## MnN2Se2 [P-3m1]
vdW-DF-cx results
density of states within about 0.2 eV of the Fermi energy: 0.247 states/eV per atom
DOS spin polarization near E_F: -45.27 %
maximum spin magnetic moment on a single atom: 2.976 μ_B

## ZnNi5 [P-62m]
MS-B86bl results
total magnetic moment per atom: 0.40 μ_B/atom

## SnReMo2S8 [Pmm2], 0% unlike-species pairs, Pmm2 ordering
HSE06+D3(BJ) results
density of states within about 0.4 eV of the Fermi energy: 0.056 states/eV per atom

## GaIn5Te8 [I-4]
WC results
remark: doubtful: it includes the strain energy of another functional's geometry
E_form: -0.22 eV/atom

## Zr3TiSe2Te6 [P2/m]
HSE06+D3(BJ) results
remark: doubtful: it includes the strain energy of another functional's geometry
E_form: -1.07 eV/atom

## CdPbSn2S4 [Cmmm]
vdW-DF-cx results
calculated electronic band gap: 0.00 eV

## InCu4Mg [F-43m]
GGA-PBEsol results
density of states within about 0.2 eV of the Fermi energy: 0.453 states/eV per atom

## TiCu2Al [P63/mmc]
r²SCAN results
unit-cell parameter a: 4.108 angstrom
length of lattice vector c: 7.596 angstrom
theoretical density: 6.041 g/cm³
mean distance to the closest neighbouring atom: 2.485 angstrom

## WAs [I41md], in the unit cell of TaAs
GGA-PBEsol results
lowest zone-centre optic mode frequency (negative when imaginary): 90.29 cm-1

## CsCl-type BaO [Pm-3m]
HSE results
remark: doubtful: it includes the strain energy of another functional's geometry
E_form: -2.24 eV/atom
measured: BaO (Fm-3m): formation enthalpy = -553.5 kJ/mol

## AlRu2Y3 [P4/mmm]
GGA-PBEsol results
C33: 126.6 GPa
C44: 44.40 GPa
ν (Hill average): 0.297
speed of sound (longitudinal, polycrystalline): 4.833 km/s
transverse elastic wave velocity in the polycrystal: 2.594 km/s
Debye temperature Θ_D from the average sound velocity: 316.2 K

## Pd3Ti [Pmmn]
LDA results
remark: doubtful: the average over energy may be far from the value at the Fermi level itself, and can even change the other way
density of states within about 0.2 eV of the Fermi energy: 0.495 states/eV per atom